First-principles data

Ba<sub>2</sub>ScIrO<sub>6</sub> in Fm-3m by r2SCAN => density of states within about 0.4 eV of the Fermi energy 0.285 states/eV per atom, spin polarization near the Fermi level -81.14 %, largest atomic spin magnetic moment 0.942 μB
Pt<sub>2</sub>Bi<sub>3</sub>Te in P-3, molybdenum substitutional on bismuth, 1 of 18 replaced by HISS => density of states within about 0.4 eV of the Fermi energy 0.346 states/eV per atom
Ir2Al3 in P-3m1, neutral Ir vacancy, 45-atom cell by SCAN+rVV10 => density of states within about 0.4 eV of the Fermi energy 0.451 states/eV per atom
Nb<sub>2</sub>TiSiC<sub>4</sub> in P3m1, tantalum substitutional on niobium (site 2 of 2), 1 of 8 replaced by WC => density of states within about 0.4 eV of the Fermi energy 0.453 states/eV per atom
Ta<sub>5</sub>NbC<sub>3</sub> in P3m1 by mBEEF => density of states within about 0.4 eV of the Fermi energy 0.278 states/eV per atom
VCo<sub>7</sub> in Fm-3m by r2SCAN (remark: doubtful) => density of states within about 0.4 eV of the Fermi energy 0.824 states/eV per atom, spin polarization near the Fermi level -66.26 %, largest atomic spin magnetic moment 2.041 μB
WGeSi in Fmm2 by r2SCAN => density of states within about 0.4 eV of the Fermi energy 0.156 states/eV per atom
Zr<sub>4</sub>VC<sub>2</sub>N<sub>3</sub> in Imm2 by LDA => density of states within about 0.4 eV of the Fermi energy 0.406 states/eV per atom